Ti3ZnAl in I4mm, tetragonal
functional: r2SCAN
remark: the magnetic order is undecided
largest atomic moment: 0.76 μB
magnetisation: 0.13 T
size of the spin polarisation at Fermi level: 30 %

SmBiV2O8 in I-4
functional: HSE06
remark: 4f levels left out
calculated band gap: 3.81 eV

perovskite CaPdH3 in Pm-3m, cubic
functional: anisotropic Eliashberg theory in r²SCAN
superconducting temperature by anisotropic Eliashberg theory in r2SCAN: 0.0 K

Ba2ZnMoO6 in Fm-3m, temperature: 300, carriers: holes, doping: 19
functional: r2SCAN
longitudinal modulus, as AMSET was given it: 225 GPa

LaSi2P6 in Cmc2_1, orthorhombic
functional: r²SCAN+rVV10
density: 3.39 g/cm³
energy above competing phases: -17 meV/atom
cohesive energy: 4.48 eV/atom

CaPb2Br6 in Immm
functional: HSE06
calculated band gap: 3.91 eV

NaReP2 in P6_3/mmc, hexagonal
functional: HSE06
calculated band gap: 1.48 eV

GeCl2 in P-3m1, trigonal
functional: r²SCAN+D4
magnetic moment: 0.00 μB/atom

HfO(ClO2)2 in C222, orthorhombic
functional: the Bethe-Salpeter equation (on r²SCAN's bands)
binding energy of the lowest singlet exciton by the Bethe-Salpeter equation: 2.409 eV
height of the first bright exciton above the lowest singlet: 1798 meV
separation of the lowest singlet from the first that isn't dark: 526 meV
total oscillator strength of the first bright exciton: 0.19 per nm³
best-polarised oscillator strength of the first bright exciton: 0.6 per nm³
height of the lowest singlet exciton above the lowest triplet: 688.5 meV

Cs2PbClF3 in I4mm
functional: PBEsol
largest longitudinal piezoelectric stress coefficient: 0.34 C/m²

clausthalite (PbSe)
functional: r²SCAN+rVV10
density: 8.21 g/cm³
energy above competing phases: -358 meV/atom
cohesive energy: 3.57 eV/atom
experimental value: density 8.26 g/cm³ (rock salt), cohesive energy 523 kJ/mol, or 2.71 eV per atom (heats of formation)

RbPtBr3 in C2/m
functional: r²SCAN+rVV10
magnetic moment: 0.00 μB/atom

Li2MgAl in F-43m, cubic
functional: phonons alone in r²SCAN, at 300 K
mean free path of electrons at 300 K in r2SCAN: 16.7 nm

CaNi2Ge2 in I4/mmm, tetragonal
functional: isotropic Eliashberg theory in PBEsol
superconducting temperature by isotropic Eliashberg theory: 0.3 K

YC4 in Cmcm, orthorhombic
functional: r2SCAN
formation energy: -0.12 eV/atom

SnICl in Pnma
functional: rev-vdW-DF2
density: 4.97 g/cm³
energy above competing phases: -7 meV/atom